{"formula": "cubic Cu", "sg": "Fm-3m", "case": "extrinsic stacking fault on (111)", "xc": "LDA on r2SCAN geometries", "remark": "not checked against measurements", "fault energy per unit area [mJ/m²]": 52.4}
{"formula": "N vacancy in an O-enriched stack of amorphous SiO2 between TaN(001) electrodes, 4.0 extra O per nm²", "case": "N = 8.0×10¹³ cm⁻², inside the electrode at 4.4 Å from interface 1, first shell of 6 Ta", "xc": "DFT-HSE06", "remark": "one site in one model; only its sign was checked against measurements", "shift of the metal/oxide barrier for electrons (positive toward higher effective work function) [eV]": -0.17}
{"formula": "cyclo[C(CH2CH3)(SiI3)CHCHCHCH] adsorbed on Ni-terminated δ-Ni2Si(100) (axes b < a < c)", "xc": "RPBE//rev-vdW-DF2", "remark": "the same calculation in rev-vdW-DF2 missed its lab check", "E_ads (negative if bound) [eV]": -0.37, "formation energy relative to CH4(g), SiH4(g), HI(g) and H2(g) [eV]": 6.19}
{"formula": "low-density a-InGaZnO4 (ρ = 4.75 g/cm³)", "case": "O atom (bonded to 2 Ga and 1 Zn; 2.74 Å from the defect) at an O vacancy holding one H (charge +1; as H on metal; the missing O was bonded to 1 Ga and 2 Zn; nearest metals Ga at 1.8 Å, Zn at 2.1 Å, Zn at 2.8 Å, In at 3.1 Å and Ga at 3.7 Å)", "xc": "DFT-r2SCAN", "remark": "not checked against measurements; a learned potential made the glass; without the cell's charged background, about 0.2 eV higher per unit of positive charge; with the core hole its sign may differ", "initial-state O 1s core-level binding energy shift relative to the O average in the defect-free film [eV]": 1.33, "initial-state O 1s core-level shift (CLS) from the same atom's binding energy in the pristine structure [eV]": 0.09}
{"formula": "dissociation of adsorbed CH3O into adsorbed HCHO and H on Ni/Si-terminated NiSi(010) (b < a < c setting)", "xc": "r2SCAN+rVV10//rev-vdW-DF2", "remark": "not checked against measurements", "energy change of the surface reaction, each species adsorbed on its own [eV]": -0.51}
{"formula": "Zr_S in free-standing monolayer 1T-ZrS2", "xc": "r2SCAN+rVV10", "remark": "a carrier spreads over the cell; the same atoms are lower as another defect; such values missed their lab check", "trap level E_t − E_v (+1/0) [eV]": 1.28, "trap depth E_c − E_t (+1/0) [eV]": 0.25, "ε(+1/0) vs. vacuum [eV]": -5.52, "trap level E_t − E_v (0/-1) [eV]": 1.69, "trap depth E_c − E_t (0/-1) [eV]": -0.16, "ε(0/-1) vs. vacuum [eV]": -5.11}
{"formula": "2H-WS2 (space group P63/mmc) with Br replacing 1% of the S atoms (3.7×10²⁰ cm⁻³)", "case": "periodically doped bulk layered solid, neutral dopants, cell held at the pristine r2SCAN+rVV10 size and shape, no spin-orbit interaction", "xc": "TASK on r2SCAN+rVV10 geometries", "remark": "not checked against measurements; its carriers are neither clearly free nor bound", "dopant-induced VB edge shift (host-core reference) [eV]": -0.014, "VBM spectral weight [%]": 99, "Br character of the VBM [%]": 0.1, "VBM exchange splitting ΔE_ex (minority − majority) [eV]": 0.015}
{"formula": "Ti-doped monoclinic Hf0.5Zr0.5O2 (P21/c) with 9.38% of cation sites substituted", "case": "stress-free, Zr15Hf14Ti3O64 SQS supercell, one configuration", "xc": "HSE06 on r2SCAN+rVV10 geometries", "remark": "not checked against measurements", "calculated band gap E_g (counting any defect levels) [eV]": 4.63}
{"formula": "BN(C(CH3)(NCH3))(CH3) adsorbate on the Ru(10-11) slab", "xc": "rev-vdW-DF2", "shortest B–Ru bond length between adsorbate and surface [Å]": 2.18, "shortest N–Ru bond length between adsorbate and surface [Å]": 2.09, "r(B–N) within the adsorbate [Å]": 1.49, "maximum N–C bond distance in the adsorbate [Å]": 1.46, "intra-adsorbate C–C bond length [Å]": 1.50}
{"formula": "an O vacancy in amorphous In-Ga-Zn oxide (In:Ga:Zn = 1:4:1)", "case": "174-atom sample no. 7, Fermi level at the conduction band minimum, against ½O2", "xc": "HSE06 (relaxed in HSE06)", "remark": "a learned potential made the glass; not checked against measurements", "formation energy at the most stable site in charge state +2 [eV]": 3.01, "formation energy at the most stable site in charge state 0 [eV]": 2.84}
{"formula": "amorphous In-Ga-Zn oxide (In:Ga:Zn = 4:2:3)", "case": "Zn atom (neighbours O at 1.91, 1.96, 1.99 and 2.02 Å; nearest metal Zn at 3.07 Å; 2.67 Å from the defect) at interstitial H (charge +1; as a hydroxyl; nearest metals Zn at 2.5 Å, Zn at 2.7 Å, Zn at 2.8 Å, In at 2.9 Å and Ga at 3.6 Å)", "xc": "LAK on r2SCAN geometries", "remark": "such values missed their lab check; a learned potential made the glass", "QCC C_Q for Zn-67 [MHz]": 27.8, "asymmetry η_Q of the quadrupole coupling tensor": 0.29}
{"formula": "Pt substituting for one Si atom at a depth of 1.5 Å in Si-terminated IrSi(011)", "case": "axes chosen so that b < a < c", "xc": "r2SCAN+rVV10 on rescaled rev-vdW-DF2 geometries", "remark": "the same calculation in rev-vdW-DF2 missed its lab check on pure metals; reference state: a whole plane shifted sideways, so it may depend on the slab's size", "segregation energy E_seg with respect to the same type of site at a depth of 4.5 Å (negative if this site is favoured) [eV]": -0.51}
{"formula": "Pt(CH3)2 adsorbate on PtSi(011) with Si termination, indexed with axes b < a < c", "xc": "RPBE//rev-vdW-DF2", "remark": "the same calculation in rev-vdW-DF2 missed its lab check; a pose with a barely broken bond is lower; some starts fell apart, so it may be short-lived", "ΔE_f (vs. Pt(s), CH4(g), H2(g)) [eV]": 1.01}
{"formula": "dissociation of adsorbed SiHCl3 into adsorbed SiCl3 and H on Co/Si-terminated CoSi(100) with 7.7 preadsorbed O atoms per nm²", "case": "supercell area of 1.17 nm²", "xc": "harmonic transition-state theory on optB88-vdW//rev-vdW-DF2", "remark": "the same calculation in rev-vdW-DF2 missed its lab check on clean surfaces' barriers; the surface itself rearranges; the layer rearranges into a lower form than its reference; an adsorbed state may be short-lived; it may split as it lands; the layer has a lower arrangement that the search missed; counts from the reactant's rearranged layer; the barrier may be too low, as DFT didn't follow the whole path", "log10 k_f(200 °C) in s⁻¹": 9.3, "log10 k_f(300 °C) in s⁻¹": 9.8, "log10 k_f(400 °C) in s⁻¹": 10.2}
{"formula": "Bi on O's site in free-standing monolayer BiOCl", "xc": "r2SCAN+rVV10+SOC", "remark": "the same atoms are lower as another defect; such values missed their lab check", "trap level E_t − E_v (+1/-1) [eV]": 1.80, "trap depth E_c − E_t (+1/-1) [eV]": 1.05, "ε(+1/-1) vs. vacuum [eV]": -5.94}
{"formula": "orthorhombic Ga", "sg": "Cmcm", "xc": "TASK", "remark": "not checked against measurements; the lattice has imaginary phonons at 295 K in one or more functionals", "areal ballistic conductance for transport normal to the (001) plane [×10¹⁵ S/m²]": 1.21, "areal ballistic conductance for transport normal to the (100) plane [×10¹⁵ S/m²]": 0.862, "areal ballistic conductance for transport normal to the (010) plane [×10¹⁵ S/m²]": 0.945, "areal ballistic conductance for transport normal to the (110) plane [×10¹⁵ S/m²]": 0.879, "areal ballistic conductance for transport normal to the (101) plane [×10¹⁵ S/m²]": 1.07, "areal ballistic conductance for transport normal to the (011) plane [×10¹⁵ S/m²]": 1.14}
{"formula": "antipolar orthorhombic (Pbca) HfO2 with Y on 6.25% of the cation sites, Ti on 3.12% of the cation sites and compensating vacancies on 1.56% of the O sites", "case": "stress-free, one quasi-random Hf29Y2TiO63 cell", "xc": "DFT-r2SCAN", "remark": "not checked against measurements", "pseudocubic lattice parameter, shortest axis [Å]": 5.034, "b_pc (a_pc ≤ b_pc ≤ c_pc) [Å]": 5.067, "max(a_pc, b_pc, c_pc) [Å]": 5.239}
{"formula": "clean α-Al2O3(0001)", "case": "surface Al atom (bonded to 5 O; 0.7 Å below the adsorbate-free surface's top heavy atom) beside reacted SiF2 (split into Si (on O) and 2 × F (on Al)), surface concentration Γ = 0.73 nm⁻²", "xc": "PBEsol ΔSCF on r2SCAN+rVV10 geometries", "remark": "its lab check passed, but had no case like this; other products may be lower", "Al 2p3/2 relative binding energy (substrate line set to zero) [eV]": 0.10}
{"formula": "Al in place of Hf paired with a vacancy of O at the head-to-tail 90° domain wall on (011) in polar orthorhombic (Pca21) HfO2", "case": "a twin that exchanges b and c, by the operation (a,c,b), charge +1, defect at (0, 0, 0) and (0.25, -0.25, -0.25) of the non-polar parent's cell, 3-fold O site, one defect per 74 Å² of wall, wall moving with oxygen staying in its cation tetrahedron", "xc": "LDA on r2SCAN+rVV10 geometries", "remark": "not checked against measurements", "barrier to domain-wall motion in the defect-free reference, same wall area [eV]": 0.088}
{"formula": "gas-phase ligand-exchange reaction NbCl5 + SiH(CH3)3 → NbHCl4 + SiCl(CH3)3", "xc": "ωB97X-D3(BJ)", "R_Nb–Cl (reacting bond in reactant 1) [Å]": 2.30, "Mayer bond order of the reacting Nb-Cl bond in the first reactant": 1.13, "Hirshfeld charge of Nb in the first reactant [e]": 0.74, "reacting Si-H bond distance in reactant 2 [Å]": 1.49, "Mayer bond index for the Si-H bond that reacts in the second reactant": 0.94, "Hirshfeld charge on Si in the second reactant [e]": 0.36}
{"formula": "wz-GaN with a cation-site Er concentration of 50%", "case": "fully relaxed, single Ga24Er24N48 SQS, single domain", "xc": "DFT-PBEsol", "remark": "not checked against measurements", "elastic stiffness coefficient c11 (Voigt notation) [GPa]": 182, "elastic stiffness coefficient c12 (Voigt notation) [GPa]": 116, "elastic stiffness coefficient c13 (Voigt notation) [GPa]": 114, "elastic stiffness coefficient c33 (Voigt notation) [GPa]": 157, "elastic stiffness coefficient c44 (Voigt notation) [GPa]": 63}
{"formula": "Pca2_1 Hf0.5Zr0.5O2(001) ferroelectric capacitor with W(001) electrodes under short-circuit boundary conditions", "case": "8 cation layers thick, ordered alloy, bcc W strained to match the film, abrupt interfaces, single domain, polarization referenced to cubic fluorite", "xc": "r2SCAN+rVV10", "remark": "not checked against measurements", "minimum principal strain of the electrode matched to the film (tensile positive) [%]": 1.0, "maximum in-plane principal strain applied to the electrode to match the film (positive for tension) [%]": 5.2}
{"formula": "stack of SiO2 on relaxed Si0.5Ge0.5(001)", "case": "interface-2", "xc": "DFT-r2SCAN", "remark": "one small model of the interface; the alloy is an ordered stand-in; the same calculation in HSE06 missed its lab check", "VBM difference, Si0.5Ge0.5 minus amorphous SiO2 [eV]": 3.64, "electron barrier height from the Si0.5Ge0.5 CBM to the amorphous SiO2 CBM [eV]": 2.13}
{"formula": "SiH2Cl2 adsorbed on Ge(100)-(2×1), with one OH and one H on each dimer, and every OH on the same side of the row", "case": "coverage 0.78 per nm², reacted: split into SiOH2Cl2 (with OH from the surface, unbound) and H (on Ge), 1 Si-H bond opened", "xc": "r2SCAN+rVV10", "remark": "not checked against measurements; other products may be lower", "adsorption energy of the reacted state relative to the gas-phase molecule (negative if exothermic) [eV]": -1.59}
{"formula": "amorphous HfO2 with 6.7 OH/nm²", "case": "reaction O-H* + Hf(MeCp)2Me(OMe) → O-Hf(MeCp)2Me* + MeOH (Hf(MeCp)2Me(OMe) = methoxo(methyl)bis(methylcyclopentadienyl)hafnium) at a full inhibitor layer of butanethiol (bound by BuSH + OH* → C4H9S* + H2O; 3.3 per nm²), less one molecule per cell,, surface cell area 1.19 nm²", "xc": "ωB97M-V//r2SCAN+rVV10", "remark": "not checked against measurements; one patch of a glass that a learned potential made", "transition-state energy relative to the separated reactants [eV]": -0.64, "E_a from the adsorbed state [eV]": 0.44, "change in transition-state energy on inhibition, inhibited minus uninhibited, most favourable site on each surface [eV]": 0.10, "energy change of reaction from isolated reactants to adsorbed products [eV]": -0.84, "reaction energy including product desorption, relative to the separated reactants [eV]": -0.07}
{"formula": "diamond cubic Si", "case": "Rh_Si, total magnetization (μB): 0 for q = +1, 1 for q = 0", "xc": "DFT-r2SCAN", "remark": "this method missed its lab check", "trap level E_t − E_v (+1/0) [eV]": 0.42, "trap depth E_c − E_t (+1/0) [eV]": 0.35, "observed": "Si (Fd-3m): defect level below the conduction band = 0.57 eV (for Rh, donor, substitutional), defect level below the conduction band = 0.58 eV (for Rh, donor, substitutional, DLTS)"}
{"formula": "Ti(cyclo[CCHCHCHCHCH]) adsorbed on Si-terminated TiSi(210) (axes b < c < a)", "xc": "rev-vdW-DF2", "net Bader charge of the adsorbate [e]": -0.57, "adsorption-induced work function shift Δφ for a surface area of 0.97 nm² per adsorbate [eV]": -0.72, "wavenumber of the stiffest harmonic adsorbate mode [1/cm]": 3109}
{"formula": "amorphous indium gallium zinc oxide with an atomic ratio of In:Ga:Zn = 3:1:1", "case": "O atom (bonded to 3 In and 1 Ga; 3.29 Å from the defect) at an O vacancy holding two H (charge +2; as one H on metal and a hydroxyl; the missing O was bonded to 2 In and 2 Zn; nearest metals In at 2.0 Å, Zn at 2.2 Å, In at 2.4 Å, Zn at 2.7 Å and Zn at 3.1 Å)", "xc": "HSE06 on r2SCAN geometries", "remark": "such values missed their lab check; a learned potential made the glass", "C_Q(¹⁷O) [MHz]": -1.47}
{"formula": "the gas-phase dissociative electron attachment e⁻ + MgH(OH) → MgH⁻ + OH", "xc": "PBE0-D3(BJ)//ωB97X-D3(BJ)", "remark": "not checked against measurements", "0 K thermochemical threshold energy [eV]": 3.70}
{"formula": "model Ru native oxide: disordered RuO2 overlayer on Ru(0001), 3.8 OH per nm²", "case": "MoCl5 adsorbed on a full inhibitor layer of acetic acid (bound by AcOH + OH* → C2H3O2* + H2O; 3.8 per nm²), surface cell area 1.57 nm²", "xc": "r2SCAN+rVV10", "remark": "not checked against measurements; its electronic state is in doubt; one patch of a glass that a learned potential made", "molecular E_ads, negative for exothermic adsorption [eV]": -1.52}
{"formula": "CH3CH2CHC adsorbed on Si/Ti-terminated C54-TiSi2(131) (axes a < b < c)", "xc": "optB88-vdW//rev-vdW-DF2", "remark": "the same calculation in rev-vdW-DF2 missed its lab check", "reaction energy of formation from gaseous CH4 and gaseous H2 [eV]": 2.61}
{"formula": "clean silver (111) surface", "case": "ordered monolayer of the thiol C4H10S (R-SH → RS* + ½ H2, R = butyl)", "xc": "rev-vdW-DF2", "remark": "this kind of calculation missed its lab check; without the metal adatoms that real thiolates bind", "surface density that minimises the energy per adsorbed molecule (3.97, 4.63 and 5.56 compared) [molecules/nm²]": 3.97}